1. BaCd3Al2Si2O10F2 in C2: DFT (r2SCAN) calculated energy band gap 3.4 eV
2. Y5Zr4N8F2 in R-3m: r2SCAN+rVV10 calculated energy band gap 0.0 eV
3. silver niobate in R-3: hybrid DFT (HSE06) calculated energy band gap 3.9 eV; vs experiment: AgNbO3 (phase not stated): band gap = 2.8 eV (approximate)
4. LiAg2SbS4 in Pmn2_1, start: r²SCAN: GW (G₀W₀@r2SCAN) calculated energy band gap 1.8 eV
5. K9Hg5TlTe5 in I-4: G0W0 with spin-orbit coupling calculated energy band gap 2.1 eV
6. RbY5Te14 in C2/c: hybrid DFT (HSE06) calculated energy band gap 0.0 eV
7. W2CoSn in I4/mmm: DFT (r2SCAN) calculated energy band gap 0.0 eV
8. BeInAlSiN4 in Pc: hybrid DFT (HSE06) calculated energy band gap 4.3 eV
9. rubidium magnesium phosphate in Pnma, no spin: DFT (r2SCAN) calculated energy band gap 4.9 eV
10. Ca2SnAsS6O24 in R3: r2SCANh calculated energy band gap 2.5 eV
11. SrTi2O5 in Cmcm: hybrid DFT (HSE06) calculated energy band gap 4.6 eV
12. CrW5O18 in P2_1: hybrid DFT (HSE06) calculated energy band gap 1.2 eV